Relaxed structures from a DFT study of Ge on Si's site at the Si core of the basal 90° Shockley partial in SiC (P63mc)

They can include metastable forms and reference structures, such as a clean host or a free molecule. Learned potentials proposed many of the starting structures, and made any amorphous part.

The defect in the dipole's cell (C448GeSi447, charge +1, net moment 1 μB), relaxed in r2SCAN:
896
Lattice="19.5304 -20.1947 -1.4829 17.7455 20.1947 1.5496 0 0 12.3107" pbc="T T T"
C 7.01 -2.978 -0.084
Si 5.332 -2.253 -0.103
C 19.099 -17.97 -0.033
Si 20.9 -17.346 -0.035
C 20.981 -15.452 -0.01
C 15.686 -15.423 -0.012
Si 17.463 -14.8 -0.007
Si 22.775 -14.828 -0.004
C 17.498 -12.908 0.014
C 22.813 -12.922 0.022
Si 15.737 -12.273 0.016
Si 21.041 -12.287 0.021
Si 26.388 -12.318 0.045
C 10.428 -10.412 0.025
C 15.736 -10.395 0.034
C 21.051 -10.391 0.04
Si 13.963 -9.775 0.034
Si 19.272 -9.76 0.041
Si 24.618 -9.751 0.049
C 8.648 -7.949 0.006
Si 10.42 -7.353 0.038
C 31.811 -5.321 0.029
Si 6.934 -4.851 -0.033
Si 28.179 -4.588 0.034
C 33.728 -2.811 -0.005
C 28.169 -2.606 0
Si 31.958 -2.161 -0.019
C 26.398 -10.399 0.051
C 13.941 -7.898 0.052
C 19.25 -7.863 0.06
C 24.615 -7.833 0.063
C 29.973 -7.829 0.051
Si 15.696 -7.257 0.061
Si 21.022 -7.232 0.065
Si 26.398 -7.185 0.064
C 10.412 -5.506 0.062
C 15.645 -5.374 0.085
C 20.969 -5.339 0.086
C 26.383 -5.26 0.077
Si 12.139 -4.817 0.085
Si 17.392 -4.727 0.09
Si 22.738 -4.696 0.092
C 12.084 -2.932 0.133
C 17.279 -2.834 0.113
C 22.625 -2.799 0.122
Si 15.481 -2.218 0.124
Si 20.793 -2.188 0.117
Si 26.226 -2.094 0.12
C 20.582 -0.303 0.137
Si 18.77 0.324 0.128
Si 10.32 -2.406 0.157
C 15.257 -0.333 0.152
Si 13.428 0.279 0.198
Si 24.022 0.374 0.178
C 25.824 -0.227 0.269
C 9.897 -0.573 0.452
C 8.309 -0.558 1.101
C 4.436 -2.875 1.448
Si 7.89 -2.39 1.442
C 2.929 -0.318 1.412
C 29.56 -0.22 1.38
Si 4.758 0.293 1.365
Si 31.406 0.4 1.447
C 4.937 2.183 1.429
Si 6.778 2.767 1.438
Si 18.245 -17.332 1.508
C 23.655 -15.472 1.531
C 18.326 -15.441 1.528
Si 14.834 -14.773 1.531
Si 20.11 -14.812 1.532
Si 7.766 -7.347 1.538
C 7.779 -5.493 1.521
C 30.991 -2.763 1.534
Si 2.712 -2.214 1.451
Si 34.666 -2.188 1.527
Si 29.194 -2.088 1.518
C 34.869 -0.292 1.492
Si 36.68 0.333 1.501
C 31.575 2.279 1.506
Si 33.36 2.886 1.516
Si 28.171 3.037 1.527
C 6.819 4.675 1.494
C 28.176 4.876 1.55
Si 29.95 5.459 1.541
Si 10.429 10.433 1.543
C 15.799 12.309 1.53
C 21.099 12.284 1.534
Si 17.584 12.931 1.528
Si 22.871 12.889 1.535
Si 12.242 12.968 1.529
C 17.643 14.825 1.506
C 22.908 14.765 1.511
Si 14.098 15.482 1.504
Si 19.434 15.452 1.501
C 19.552 17.35 1.47
Si 17.809 17.995 1.471
C 14.855 -12.893 1.551
C 20.15 -12.913 1.555
C 25.487 -12.947 1.577
Si 13.092 -12.267 1.553
Si 18.383 -12.282 1.557
Si 23.712 -12.297 1.567
C 13.088 -10.403 1.569
C 18.388 -10.393 1.576
C 23.724 -10.391 1.583
Si 11.313 -9.802 1.567
Si 16.613 -9.763 1.577
Si 21.942 -9.756 1.583
Si 27.291 -9.752 1.593
C 11.302 -7.942 1.578
C 16.588 -7.874 1.597
C 21.928 -7.851 1.601
C 27.295 -7.822 1.6
Si 13.054 -7.295 1.593
Si 18.352 -7.243 1.602
Si 23.706 -7.214 1.605
Si 29.079 -7.18 1.589
C 13.019 -5.422 1.62
C 18.296 -5.355 1.624
C 23.667 -5.311 1.625
C 29.092 -5.242 1.576
Si 9.542 -4.915 1.602
Si 14.752 -4.751 1.629
Si 20.054 -4.715 1.629
Si 25.447 -4.654 1.628
Si 30.923 -4.669 1.564
C 10.51 2.085 1.648
C 15.94 2.202 1.649
C 21.253 2.23 1.644
C 26.439 2.386 1.628
Si 12.304 2.769 1.647
Si 17.701 2.838 1.639
Si 22.985 2.884 1.64
C 12.237 4.671 1.604
C 17.616 4.726 1.61
C 22.923 4.763 1.609
Si 8.626 5.285 1.561
Si 14.02 5.33 1.603
Si 19.378 5.367 1.606
Si 24.663 5.436 1.595
C 8.635 7.218 1.555
C 13.992 7.238 1.578
C 19.34 7.258 1.582
C 24.644 7.303 1.578
C 29.953 7.324 1.561
Si 12.204 7.862 1.569
Si 17.558 7.88 1.578
Si 22.868 7.898 1.579
Si 28.18 7.928 1.565
C 12.206 9.776 1.55
C 17.55 9.771 1.557
C 22.856 9.768 1.562
Si 15.776 10.406 1.551
Si 21.088 10.398 1.556
Si 26.397 10.385 1.566
C 9.557 -3.086 1.667
C 14.652 -2.858 1.661
C 19.936 -2.821 1.652
C 25.36 -2.746 1.664
Si 12.867 -2.259 1.681
Si 18.125 -2.202 1.654
Si 23.49 -2.163 1.665
C 17.923 -0.316 1.668
C 23.233 -0.279 1.717
Si 16.107 0.309 1.681
Si 21.418 0.34 1.68
C 12.578 -0.377 1.764
Si 26.553 0.559 1.806
Si 10.705 0.186 1.892
Si 7.492 0.207 2.747
C 5.619 -0.36 2.875
Si 28.905 0.567 2.897
C 19.101 -17.97 3.044
Si 20.901 -17.345 3.043
Si 6.934 -4.851 3.045
C 7.01 -2.978 2.993
Si 5.332 -2.253 2.974
C 32.225 -0.264 2.989
Si 2.072 0.321 2.959
Si 34.036 0.351 3.027
C 7.685 2.105 2.967
C 2.238 2.212 2.982
Si 4.055 2.826 2.976
Si 5.93 5.331 3.034
C 14.974 14.841 3.046
C 20.288 14.808 3.045
Si 22.07 15.423 3.041
Si 16.778 15.464 3.041
C 16.891 17.363 3.015
C 20.982 -15.452 3.067
C 15.687 -15.423 3.066
Si 17.464 -14.799 3.071
Si 22.776 -14.828 3.074
C 17.498 -12.907 3.092
C 22.814 -12.922 3.1
Si 15.737 -12.273 3.094
Si 21.041 -12.287 3.099
Si 26.388 -12.318 3.123
C 10.429 -10.412 3.103
C 15.735 -10.395 3.111
C 21.052 -10.391 3.117
C 26.398 -10.399 3.129
Si 13.963 -9.776 3.112
Si 19.272 -9.76 3.119
Si 24.618 -9.752 3.126
C 8.648 -7.949 3.083
C 13.941 -7.898 3.13
C 19.25 -7.863 3.138
C 24.615 -7.833 3.141
C 29.973 -7.829 3.129
Si 10.42 -7.353 3.116
Si 15.696 -7.257 3.139
Si 21.022 -7.232 3.143
Si 26.398 -7.186 3.143
C 10.412 -5.506 3.14
C 31.812 -5.319 3.106
Si 28.181 -4.596 3.118
C 33.731 -2.812 3.072
C 28.174 -2.625 3.089
Si 31.965 -2.157 3.059
C 34.2 2.24 3.052
C 28.996 2.396 3.058
Si 9.544 2.692 3.139
Si 30.773 2.952 3.056
C 9.528 4.625 3.118
C 14.936 4.709 3.148
C 20.277 4.738 3.149
C 25.55 4.832 3.134
C 30.807 4.818 3.077
Si 11.32 5.295 3.133
Si 16.709 5.353 3.144
Si 22.029 5.385 3.144
Si 27.301 5.478 3.097
C 11.31 7.219 3.11
C 16.672 7.251 3.12
C 21.996 7.269 3.121
C 27.295 7.332 3.103
Si 9.53 7.862 3.094
Si 14.884 7.871 3.114
Si 20.219 7.885 3.118
Si 25.519 7.919 3.113
C 9.536 9.786 3.083
C 14.882 9.771 3.093
C 20.207 9.768 3.098
C 25.511 9.776 3.106
Si 13.105 10.413 3.087
Si 18.437 10.404 3.092
Si 23.737 10.389 3.098
C 13.126 12.326 3.07
C 18.457 12.3 3.07
C 23.739 12.261 3.079
Si 14.92 12.942 3.066
Si 20.234 12.919 3.068
C 15.645 -5.374 3.163
C 20.969 -5.339 3.164
C 26.384 -5.262 3.156
Si 12.139 -4.817 3.163
Si 17.392 -4.727 3.167
Si 22.738 -4.697 3.17
C 12.084 -2.932 3.21
C 17.278 -2.835 3.191
C 22.625 -2.8 3.198
Si 10.32 -2.406 3.234
Si 15.481 -2.218 3.202
Si 20.794 -2.19 3.193
Si 26.252 -2.1 3.203
C 15.257 -0.333 3.229
C 20.583 -0.304 3.212
Si 18.77 0.323 3.205
C 13.246 2.171 3.199
C 18.608 2.215 3.181
C 23.876 2.265 3.185
Si 15.019 2.818 3.183
Si 20.357 2.854 3.177
Si 25.575 2.977 3.181
Si 13.427 0.279 3.276
Si 24.059 0.386 3.258
C 25.933 -0.217 3.36
C 9.897 -0.573 3.53
C 8.309 -0.557 4.178
C 29.624 -0.201 4.42
Si 4.758 0.293 4.442
C 4.436 -2.875 4.525
Si 7.89 -2.39 4.519
Si 2.712 -2.214 4.528
C 2.929 -0.318 4.489
Si 31.429 0.392 4.525
C 4.937 2.183 4.507
Si 6.777 2.767 4.515
C 19.552 17.349 4.547
Si 17.809 17.995 4.548
C 18.002 19.891 4.522
Si 18.246 -17.332 4.586
C 23.656 -15.472 4.609
C 18.327 -15.441 4.606
Si 14.835 -14.772 4.609
Si 20.111 -14.812 4.61
C 14.856 -12.892 4.629
C 20.15 -12.913 4.633
Si 13.092 -12.267 4.631
Si 18.383 -12.282 4.634
Si 23.712 -12.297 4.645
C 13.088 -10.403 4.647
Si 11.313 -9.802 4.645
Si 7.766 -7.347 4.616
C 7.779 -5.493 4.599
Si 30.926 -4.668 4.643
C 30.999 -2.763 4.612
Si 34.669 -2.188 4.605
Si 29.211 -2.071 4.59
C 34.876 -0.292 4.569
Si 36.684 0.333 4.579
C 31.584 2.277 4.584
Si 33.364 2.886 4.595
Si 28.163 3.034 4.625
C 6.819 4.675 4.571
C 28.178 4.875 4.624
Si 8.626 5.285 4.638
Si 29.949 5.458 4.623
C 8.636 7.218 4.633
C 29.953 7.324 4.639
Si 12.204 7.862 4.647
Si 28.18 7.929 4.643
C 12.206 9.776 4.628
C 17.55 9.771 4.634
C 22.856 9.768 4.64
Si 10.43 10.433 4.621
Si 15.776 10.406 4.628
Si 21.088 10.398 4.633
Si 26.397 10.385 4.644
C 15.799 12.309 4.608
C 21.099 12.284 4.611
Si 17.584 12.931 4.605
Si 22.871 12.889 4.613
Si 12.242 12.969 4.606
C 17.643 14.824 4.583
C 22.908 14.765 4.589
Si 14.099 15.482 4.582
Si 19.435 15.452 4.578
C 25.487 -12.947 4.654
C 18.388 -10.393 4.653
C 23.724 -10.391 4.661
Si 16.613 -9.763 4.655
Si 21.942 -9.756 4.661
Si 27.291 -9.752 4.671
C 11.302 -7.942 4.655
C 16.588 -7.874 4.674
C 21.928 -7.851 4.679
C 27.296 -7.822 4.678
Si 13.054 -7.295 4.671
Si 18.352 -7.243 4.68
Si 23.707 -7.213 4.683
Si 29.08 -7.18 4.668
C 13.019 -5.422 4.697
C 18.296 -5.355 4.702
C 23.667 -5.311 4.702
C 29.094 -5.244 4.657
Si 9.542 -4.915 4.68
Si 14.752 -4.751 4.706
Si 20.053 -4.715 4.707
Si 25.447 -4.652 4.705
C 9.557 -3.086 4.745
C 14.652 -2.859 4.738
C 19.936 -2.821 4.729
C 25.36 -2.745 4.736
Si 18.125 -2.202 4.731
Si 23.494 -2.164 4.738
C 17.923 -0.316 4.744
Si 21.426 0.341 4.749
C 10.51 2.085 4.726
C 15.94 2.202 4.726
C 21.254 2.23 4.719
C 26.433 2.392 4.721
Si 12.304 2.769 4.725
Si 17.701 2.838 4.716
Si 22.987 2.881 4.722
C 12.237 4.671 4.681
C 17.616 4.726 4.687
C 22.923 4.762 4.685
Si 14.02 5.33 4.68
Si 19.378 5.366 4.683
Si 24.663 5.435 4.674
C 13.992 7.238 4.656
C 19.34 7.258 4.66
C 24.644 7.302 4.654
Si 17.558 7.88 4.655
Si 22.868 7.898 4.656
Si 12.867 -2.259 4.759
C 12.578 -0.377 4.841
C 23.249 -0.28 4.782
Si 16.107 0.309 4.758
Si 10.705 0.186 4.97
Si 26.64 0.555 4.977
Si 7.492 0.207 5.825
Si 28.842 0.556 5.919
C 5.618 -0.359 5.953
Si 2.072 0.321 6.037
C 7.684 2.105 6.045
C 19.102 -17.97 6.122
Si 20.901 -17.345 6.121
C 20.982 -15.451 6.145
C 15.688 -15.424 6.143
Si 17.464 -14.8 6.148
Si 6.934 -4.851 6.123
C 7.01 -2.978 6.071
Si 5.332 -2.253 6.052
Si 31.97 -2.156 6.138
C 32.242 -0.266 6.067
Si 34.042 0.35 6.106
C 2.239 2.213 6.06
C 34.204 2.239 6.13
C 29.012 2.401 6.132
Si 4.055 2.826 6.054
Si 30.771 2.951 6.134
Si 5.93 5.331 6.112
C 13.126 12.327 6.148
C 18.457 12.299 6.148
Si 14.92 12.942 6.143
Si 20.234 12.919 6.146
C 14.975 14.84 6.123
C 20.288 14.808 6.122
Si 22.07 15.423 6.119
Si 16.779 15.464 6.119
C 16.893 17.363 6.093
Si 22.776 -14.828 6.152
C 17.498 -12.907 6.169
C 22.814 -12.922 6.178
Si 15.737 -12.273 6.171
Si 21.041 -12.287 6.176
Si 26.388 -12.318 6.201
C 10.428 -10.411 6.18
C 15.736 -10.395 6.189
C 21.051 -10.391 6.195
C 26.398 -10.399 6.207
Si 13.963 -9.775 6.19
Si 19.272 -9.76 6.196
Si 24.619 -9.751 6.204
C 8.647 -7.949 6.161
C 13.941 -7.898 6.207
C 19.25 -7.863 6.216
C 24.615 -7.832 6.219
C 29.973 -7.829 6.207
Si 10.42 -7.353 6.194
Si 15.696 -7.257 6.216
Si 21.022 -7.232 6.221
Si 26.399 -7.184 6.22
C 10.412 -5.506 6.218
C 15.645 -5.374 6.241
C 20.969 -5.339 6.241
C 26.384 -5.259 6.233
C 31.813 -5.32 6.184
Si 12.139 -4.817 6.24
Si 17.392 -4.727 6.245
Si 22.738 -4.696 6.247
Si 28.18 -4.586 6.193
C 33.736 -2.813 6.15
C 28.171 -2.605 6.159
Si 9.544 2.692 6.217
C 9.528 4.625 6.196
C 14.936 4.709 6.225
C 20.277 4.737 6.226
C 25.545 4.836 6.213
C 30.812 4.82 6.155
Si 11.32 5.295 6.21
Si 16.709 5.353 6.221
Si 22.029 5.385 6.221
Si 27.299 5.475 6.174
C 11.31 7.219 6.188
C 16.672 7.251 6.197
C 21.996 7.269 6.198
C 27.294 7.331 6.18
Si 9.53 7.862 6.172
Si 14.884 7.871 6.192
Si 20.219 7.885 6.195
Si 25.519 7.918 6.19
C 9.537 9.786 6.161
C 14.882 9.771 6.171
C 20.207 9.768 6.175
C 25.51 9.776 6.183
Si 13.105 10.413 6.164
Si 18.437 10.404 6.17
Si 23.737 10.389 6.176
C 23.739 12.261 6.157
C 12.084 -2.932 6.288
C 17.279 -2.835 6.268
C 22.626 -2.799 6.272
Si 10.32 -2.406 6.312
Si 15.481 -2.218 6.279
Si 20.795 -2.189 6.269
Si 26.229 -2.082 6.283
C 15.257 -0.333 6.306
C 20.587 -0.304 6.284
Si 18.772 0.324 6.279
Si 24.05 0.372 6.345
C 13.246 2.171 6.276
C 18.608 2.215 6.258
C 23.868 2.261 6.265
Si 15.019 2.818 6.26
Si 20.357 2.853 6.254
Si 25.566 2.978 6.256
C 25.844 -0.224 6.448
Si 13.428 0.279 6.353
C 9.897 -0.573 6.608
C 8.309 -0.557 7.256
C 29.628 -0.199 7.464
Si 4.758 0.293 7.521
C 4.435 -2.875 7.603
Si 7.889 -2.39 7.597
Si 2.712 -2.213 7.606
C 2.928 -0.318 7.568
C 34.881 -0.293 7.648
Si 31.419 0.385 7.591
C 4.936 2.183 7.585
Si 6.777 2.767 7.593
C 6.819 4.675 7.649
C 19.553 17.349 7.625
Si 17.81 17.995 7.626
C 18.004 19.891 7.6
Si 18.245 -17.332 7.664
C 23.655 -15.472 7.687
C 18.327 -15.441 7.684
Si 14.833 -14.774 7.686
Si 20.11 -14.812 7.688
C 14.856 -12.893 7.706
C 20.15 -12.913 7.711
C 25.487 -12.947 7.732
Si 13.092 -12.266 7.708
Si 18.383 -12.282 7.712
Si 23.712 -12.297 7.722
C 13.088 -10.403 7.724
C 18.388 -10.393 7.731
C 23.724 -10.391 7.738
Si 11.313 -9.802 7.722
Si 16.614 -9.763 7.732
Si 21.942 -9.756 7.738
Si 27.291 -9.752 7.749
C 11.302 -7.942 7.733
Si 7.766 -7.347 7.694
Si 13.054 -7.295 7.748
Si 29.08 -7.178 7.744
C 7.779 -5.493 7.676
C 29.093 -5.241 7.732
Si 30.925 -4.666 7.72
C 30.999 -2.762 7.688
Si 34.671 -2.188 7.683
Si 29.211 -2.058 7.659
Si 36.685 0.333 7.658
C 31.587 2.274 7.66
Si 33.363 2.884 7.672
Si 28.165 3.029 7.69
C 28.178 4.873 7.7
Si 8.626 5.285 7.716
Si 29.948 5.457 7.698
C 8.635 7.218 7.71
C 13.992 7.238 7.734
C 19.34 7.258 7.737
C 24.642 7.305 7.733
C 29.953 7.323 7.716
Si 12.204 7.862 7.725
Si 17.558 7.88 7.733
Si 22.867 7.898 7.734
Si 28.18 7.929 7.719
C 12.207 9.776 7.706
C 17.55 9.771 7.712
C 22.856 9.768 7.718
Si 10.43 10.433 7.699
Si 15.776 10.406 7.706
Si 21.087 10.399 7.711
Si 26.396 10.385 7.721
C 15.8 12.309 7.685
C 21.099 12.284 7.689
Si 17.584 12.931 7.683
Si 22.87 12.889 7.69
Si 12.243 12.969 7.684
C 17.643 14.824 7.661
C 22.907 14.765 7.666
Si 14.1 15.481 7.66
Si 19.435 15.452 7.656
C 16.588 -7.874 7.752
C 21.928 -7.851 7.756
C 27.296 -7.822 7.755
Si 18.352 -7.242 7.758
Si 23.706 -7.213 7.761
C 13.019 -5.422 7.775
C 18.296 -5.354 7.779
C 23.665 -5.312 7.78
Si 9.542 -4.915 7.758
Si 14.752 -4.751 7.784
Si 20.054 -4.715 7.784
Si 25.444 -4.652 7.782
C 9.557 -3.086 7.822
C 14.652 -2.858 7.816
C 19.937 -2.82 7.806
C 25.352 -2.749 7.816
Si 12.868 -2.259 7.837
Si 18.126 -2.201 7.808
Si 23.486 -2.161 7.817
C 17.925 -0.316 7.82
Si 16.107 0.309 7.835
Si 21.416 0.339 7.83
C 10.51 2.085 7.804
C 15.94 2.202 7.804
C 21.249 2.23 7.798
C 26.43 2.392 7.791
Si 12.304 2.769 7.802
Si 17.701 2.838 7.793
Si 22.982 2.881 7.796
C 12.237 4.671 7.759
C 17.616 4.726 7.765
C 22.921 4.762 7.763
Si 14.02 5.33 7.758
Si 19.378 5.366 7.76
Si 24.66 5.438 7.75
C 12.578 -0.377 7.919
C 23.218 -0.281 7.864
Si 10.705 0.186 8.047
Si 26.623 0.547 8.026
Si 7.492 0.207 8.903
C 5.618 -0.36 9.031
Si 28.832 0.547 8.952
C 7.01 -2.978 9.149
Si 5.332 -2.253 9.13
C 32.242 -0.266 9.139
Si 2.071 0.321 9.116
C 7.684 2.105 9.123
C 2.238 2.213 9.138
Si 4.055 2.826 9.132
C 19.099 -17.97 9.201
Si 20.9 -17.346 9.199
C 20.981 -15.452 9.223
C 15.687 -15.425 9.221
Si 17.463 -14.8 9.225
Si 22.775 -14.828 9.229
C 17.498 -12.908 9.247
Si 15.737 -12.272 9.248
C 8.647 -7.949 9.239
Si 6.934 -4.851 9.2
C 33.735 -2.814 9.227
C 28.166 -2.613 9.23
Si 31.97 -2.156 9.213
Si 34.038 0.349 9.181
C 34.204 2.239 9.207
C 29.006 2.393 9.204
Si 30.767 2.946 9.204
C 30.811 4.818 9.231
Si 5.929 5.331 9.189
Si 27.297 5.478 9.246
Si 9.53 7.862 9.25
C 9.536 9.786 9.238
C 14.882 9.771 9.248
Si 13.105 10.413 9.242
Si 18.437 10.404 9.247
C 13.127 12.326 9.225
C 18.457 12.3 9.225
C 23.738 12.261 9.234
Si 14.92 12.942 9.221
Si 20.233 12.919 9.224
C 14.976 14.839 9.201
C 20.288 14.808 9.2
Si 22.069 15.423 9.196
Si 16.779 15.464 9.196
C 16.895 17.362 9.171
C 22.813 -12.922 9.255
Si 21.041 -12.287 9.254
Si 26.388 -12.317 9.278
C 10.428 -10.412 9.258
C 15.736 -10.395 9.267
C 21.051 -10.391 9.273
C 26.398 -10.399 9.284
Si 13.963 -9.775 9.267
Si 19.272 -9.76 9.274
Si 24.618 -9.751 9.282
C 13.941 -7.898 9.285
C 19.25 -7.863 9.293
C 24.615 -7.833 9.296
C 29.973 -7.829 9.284
Si 10.42 -7.353 9.271
Si 15.696 -7.257 9.294
Si 21.021 -7.232 9.298
Si 26.398 -7.184 9.297
C 10.412 -5.506 9.295
C 15.645 -5.374 9.318
C 20.968 -5.339 9.319
C 26.382 -5.261 9.31
C 31.813 -5.322 9.26
Si 12.139 -4.817 9.318
Si 17.392 -4.727 9.323
Si 22.736 -4.696 9.325
Si 28.177 -4.587 9.266
C 17.279 -2.834 9.346
Si 20.792 -2.188 9.348
C 18.606 2.215 9.336
C 23.865 2.262 9.341
Si 9.545 2.692 9.294
Si 15.02 2.818 9.338
Si 20.354 2.853 9.332
Si 25.564 2.979 9.321
C 9.528 4.625 9.274
C 14.936 4.709 9.303
C 20.276 4.738 9.304
C 25.544 4.837 9.289
Si 11.32 5.295 9.288
Si 16.709 5.353 9.299
Si 22.028 5.385 9.298
C 11.31 7.219 9.266
C 16.672 7.251 9.275
C 21.996 7.269 9.276
C 27.293 7.334 9.256
Si 14.884 7.871 9.269
Si 20.218 7.885 9.273
Si 25.518 7.919 9.268
C 20.207 9.768 9.253
C 25.51 9.777 9.261
Si 23.736 10.39 9.254
C 12.084 -2.932 9.366
C 22.622 -2.8 9.352
Si 10.32 -2.406 9.39
Si 15.482 -2.218 9.357
Si 26.225 -2.087 9.356
C 15.258 -0.333 9.384
C 20.577 -0.304 9.365
Si 13.428 0.279 9.431
Si 18.768 0.323 9.359
Si 24.034 0.371 9.413
C 13.247 2.171 9.354
C 25.83 -0.226 9.511
C 9.897 -0.573 9.685
C 8.309 -0.558 10.334
C 29.633 -0.23 10.49
C 2.928 -0.318 10.645
Si 4.758 0.293 10.598
Si 18.243 -17.332 10.742
C 4.435 -2.875 10.681
Si 7.889 -2.39 10.675
Si 2.712 -2.214 10.684
Si 29.214 -2.072 10.721
C 34.867 -0.292 10.731
Si 36.679 0.333 10.738
Si 31.404 0.384 10.654
C 4.937 2.183 10.662
C 31.582 2.272 10.735
Si 6.777 2.767 10.671
Si 33.359 2.883 10.746
C 6.819 4.675 10.727
C 17.643 14.824 10.739
C 22.907 14.765 10.744
Si 14.1 15.481 10.736
Si 19.434 15.452 10.734
C 19.552 17.35 10.703
Si 17.809 17.995 10.704
C 18.001 19.891 10.681
C 23.655 -15.472 10.764
C 18.325 -15.442 10.762
Si 14.835 -14.77 10.762
Si 20.109 -14.812 10.765
C 14.857 -12.89 10.784
C 20.15 -12.914 10.788
C 25.487 -12.947 10.81
Si 13.092 -12.267 10.785
Si 18.383 -12.282 10.789
Si 23.712 -12.297 10.8
C 13.088 -10.403 10.802
C 18.388 -10.394 10.809
C 23.724 -10.391 10.816
Si 11.313 -9.802 10.8
Si 16.613 -9.763 10.81
Si 21.942 -9.756 10.816
Si 27.291 -9.752 10.827
C 11.302 -7.942 10.81
C 16.588 -7.874 10.83
C 21.927 -7.851 10.834
C 27.295 -7.822 10.833
Si 7.766 -7.347 10.771
Si 13.054 -7.295 10.826
Si 18.352 -7.242 10.835
Si 23.706 -7.214 10.838
Si 29.079 -7.178 10.822
C 7.779 -5.493 10.754
C 29.092 -5.241 10.808
Si 9.542 -4.915 10.835
Si 30.926 -4.67 10.796
C 31 -2.771 10.763
Si 34.666 -2.188 10.761
Si 28.165 3.042 10.754
C 12.237 4.671 10.837
C 17.616 4.726 10.843
C 22.921 4.763 10.841
C 28.175 4.882 10.772
Si 8.626 5.285 10.794
Si 14.021 5.33 10.836
Si 19.378 5.366 10.839
Si 24.661 5.437 10.826
Si 29.949 5.459 10.773
C 8.635 7.218 10.788
C 13.992 7.238 10.811
C 19.34 7.258 10.815
C 24.643 7.304 10.811
C 29.954 7.325 10.793
Si 12.204 7.862 10.802
Si 17.558 7.88 10.811
Si 22.868 7.898 10.812
Si 28.179 7.928 10.797
C 12.206 9.776 10.783
C 17.55 9.771 10.79
C 22.856 9.768 10.795
Si 10.43 10.434 10.776
Si 15.776 10.406 10.784
Si 21.088 10.399 10.789
Si 26.396 10.385 10.799
C 15.799 12.309 10.764
C 21.099 12.284 10.767
Si 17.584 12.931 10.761
Si 22.871 12.889 10.768
Si 12.243 12.969 10.761
C 13.019 -5.422 10.853
C 18.296 -5.354 10.857
C 23.665 -5.312 10.857
Si 14.752 -4.751 10.862
Si 20.054 -4.715 10.862
Si 25.444 -4.654 10.859
C 9.557 -3.086 10.9
C 14.653 -2.858 10.894
C 19.937 -2.82 10.885
C 25.351 -2.75 10.893
Si 12.868 -2.259 10.914
Si 18.126 -2.201 10.887
Si 23.484 -2.162 10.895
C 17.923 -0.316 10.901
C 23.214 -0.281 10.94
Si 16.107 0.309 10.914
Si 21.411 0.34 10.908
C 10.511 2.085 10.881
C 15.94 2.202 10.882
C 21.249 2.23 10.876
C 26.428 2.394 10.861
Si 12.304 2.769 10.88
Si 17.7 2.838 10.872
Si 22.982 2.882 10.871
C 12.579 -0.377 10.996
Si 10.705 0.186 11.125
Si 26.566 0.553 11.071
Si 7.492 0.207 11.98
Ge 28.77 0.54 12.031
C 5.619 -0.36 12.108
C 32.199 -0.266 12.225
Si 2.071 0.321 12.193
C 7.685 2.105 12.2
C 2.238 2.212 12.216
Si 4.055 2.825 12.21
C 16.891 17.363 12.249
Si 34.023 0.351 12.264
C 34.197 2.239 12.286
C 29.008 2.454 12.28
Si 30.771 2.957 12.276
C 30.815 4.825 12.308
Si 5.929 5.331 12.267
Si 27.301 5.475 12.326
C 11.31 7.219 12.343
C 27.295 7.331 12.335
Si 9.53 7.862 12.327
Si 14.884 7.871 12.347
Si 25.519 7.918 12.346
C 9.536 9.786 12.316
C 14.882 9.771 12.326
C 20.207 9.768 12.331
C 25.511 9.776 12.339
Si 13.105 10.413 12.32
Si 18.437 10.404 12.325
Si 23.737 10.389 12.331
C 13.126 12.326 12.303
C 18.457 12.3 12.303
C 23.739 12.261 12.312
Si 14.92 12.942 12.299
Si 20.234 12.919 12.301
C 14.974 14.84 12.279
C 20.288 14.808 12.278
Si 22.069 15.423 12.274
Si 16.778 15.464 12.274
C 13.246 2.171 12.432
C 18.607 2.215 12.415
C 23.867 2.262 12.418
Si 9.545 2.692 12.372
Si 15.019 2.818 12.416
Si 20.356 2.853 12.41
Si 25.565 2.98 12.393
C 9.528 4.625 12.351
C 14.936 4.709 12.381
C 20.277 4.738 12.383
C 25.547 4.834 12.368
Si 11.32 5.295 12.366
Si 16.709 5.353 12.377
Si 22.029 5.385 12.376
C 16.672 7.251 12.353
C 21.996 7.269 12.354
Si 20.219 7.885 12.351
C 18.002 19.891 13.757
